Simulation summary

compound & symmetry & method & remark & result \\
\hline
Y2MnFeGe2C & Cm & r2SCAN & - & compression modulus 98 GPa \\
manganese(II) titanate (MnTiO3) & P-1, no. 2 & r²SCAN+U & - & site-averaged Mn spin moment (incl. induced contributions) 5 μ_B \\
CsYMnSe3 & Cmcm & r²SCAN+rVV10 shifted to the HSE06 gap & - & index of refraction along a at a wavelength of 589 nm 2.44; refractive index n along [010] at λ = 589 nm 2.25; n (E ∥ c, λ = 589 nm) 2.49 \\
Cu2Ni3Ge & Cmmm, no. 65 & r2SCAN & - & formation enthalpy -0.10 eV atom⁻¹ \\
Ba2GeAsN & P21/m, no. 11 & r²SCAN+rVV10 & - & elastic stiffness constant C46 4.8 GPa \\
Heusler SnMnRh2 & - & r2SCAN & - & imaginary part of the interband dielectric function at 0.5 eV 29; imaginary part of the interband dielectric function at 0.75 eV 21; imaginary part of the interband dielectric function at 1 eV 15; imaginary part of the interband dielectric function at 1.25 eV 16; imaginary part of the interband dielectric function at 1.5 eV 16; imaginary part of the interband dielectric function at 2 eV 14 \\
V2CrSi & P42/mmc & r2SCAN & - & ρλ product along the least favorable axis 25.1 ×10⁻¹⁶ Ω m² \\
Rh4PdPt3 & C2/m & r2SCAN & metallic, and in good metals electrons carry most of the heat & bulk-to-shear modulus ratio 2.36; longitudinal acoustic velocity 5.00 km s⁻¹; shear wave velocity 2.60 km s⁻¹; average sound speed v_avg 2.91 km s⁻¹; Debye temp. 356 K; κ_min 0.96 W/(m·K) \\